Simulation summary

Compound & Case & Theory & Remark & Quadrupole coupling eQVzz/h of ⁹¹Zr [MHz] & Net spin on the atom (in its Voronoi cell) [electrons] \\
\hline
baddeleyite (zirconium oxide) & C at the O position, charge +1, spin 1/2, on the O site with 3 Zr at a mean 2.09 Å, about C1 symmetry, nucleus: Zr with 6 O at 2.05 to 2.30 Å and 1 C at 2.50 Å, 2.5 Å from the atom with the most spin & r²SCAN on HSE06 geometries & this charge is never the stable one & -31.8 & 0.094 \\